With the study of doping limits (r2SCAN, against HSE06's band edges), we obtain for Bi2O3 (space group No. 114) an n-type doping limit below the conduction band minimum of 0.00 eV.
With DFT (PBEsol), we obtain for ZnReSiO2N2 (space group Cm) a D_calc of 8.14 g/cm^3 and an energy above the lowest-energy combination of other phases of 116 meV atom⁻¹.